Computed values

- gaseous In(NMe2)3, name: tris(dimethylamido)indium: ωB97M-V//ωB97X-D3(BJ) weight of N-centered 2p orbitals in the vertical-ionization hole orbital 76 %, weight of H-centered 1s orbitals in the vertical-ionization hole orbital 18 %, root-mean-square radius of the orbital emptied on vertical ionisation 1.9 angstrom
- step in which adsorbed RhH(PF3)4 and adsorbed H react to give adsorbed Rh(PF3)4 and adsorbed H2 on Al/Rh-terminated RhAl(110): rev-vdW-DF2 (remark: this method missed its lab check; the barrier may be too low, as DFT didn't follow the whole path) activation energy relative to the separately adsorbed reactants 0.71 eV
- hydroxylated m-HfO2(-111) with terminal and bridging OH coverages of 2.3 and 2.3 nm⁻², F atom (bonded to C, and to Hf of the surface; one of 2 alike) of intact adsorbed octafluorocyclobutane, adsorbed at a surface density of 0.76 × 10¹⁴ per cm²: HSE06 ΔSCF on r²SCAN+rVV10 geometries (remark: not checked against measurements) F 1s core-electron binding energy shift (ΔCEBE) relative to F bound to C in an isolated C4F8 molecule -0.64 eV
- gaseous LaI2, name: lanthanum diiodide: ωB97M-V//ωB97X-D3(BJ) energy of the relaxed cation relative to the cation at the neutral geometry 0.03 eV, ΔE for anion relaxation from the neutral equilibrium structure -0.33 eV
- CrCp2 adsorbed on α-cristobalite SiO2(101) with 4.9 single silanols per nm², not dissociated, surface concentration 0.61E14 cm-2: HSE06-D3//r²SCAN+rVV10 (remark: the same calculation in r2SCAN+rVV10 missed its lab check) adsorption energy, negative when adsorption is favourable -0.79 eV
- H-terminated Si0.5Ge0.5(100)-(2×1) surface with one H per dimer atom, etch step F2(g) → F (on a further Si) + F (on its neighbour Ge and the site's own Ge), with the surface's Ge-Ge (the named bond) parted (the first reaction of F2 near the Ge-Ge back bond of (*Ge)2(*SiH)GeH), in-plane supercell area: 1.22 nm2: r²SCAN+rVV10 (remark: not checked against measurements; one random arrangement of the alloy) energy of the product relative to the separated reactants -5.19 eV
- substitutional defect Rh_Mo in an unsupported 2H-MoS2 sheet one monolayer thick: rev-vdW-DF2 (remark: not checked against measurements) neutral-state formation energy (reference phases: FCC Rh, BCC Mo) 4.01 eV
- SiO2 on Si(001) (model 3), Si atom (bonded to 1 H at 1.69 Å and 4 Si at 2.34 to 2.49 Å; bonded to the added H; 7.8 Å into the Si from the interface) at interstitial H (charge -1; 8.9 Å into the Si from the interface) in a stack: PBEsol ΔSCF on HSE06 geometries (remark: atoms' shifts narrowly missed their lab check; one small model of the interface; the frozen core made Si's shifts 12% too large in test molecules) Si 2p CLS vs. the average BE inside defect-free Si -0.42 eV, Si 2p initial-state shift with respect to the average binding energy in the interior of the silicon without the defect -0.44 eV, core-hole relaxation contribution to the Si 2p photoelectron binding-energy shift, with zero at the mean line inside the defect-free silicon 0.02 eV